Simulation summary

According to r²SCAN, the (110) surface of Hf2ZrTaSi2 [Fmm2] (4.5 Å film) has a calculated VBM–CBM gap of 0.00 eV. According to HSE12, a 2D sheet of monoclinic Pt3TeS2Se3 [Cm] (3-layer) has a calculated VBM–CBM gap of 0.86 eV. At the HSE06+D3(BJ) level, a 2D sheet of monoclinic Pt5Se7Te3 [Cm] (2-layer) shows a calculated VBM–CBM gap of 0.34 eV. At the HSEsol level, monoclinic Ti3MoS4Se2Te2 [Cm] shows a calculated VBM–CBM gap of 0.25 eV.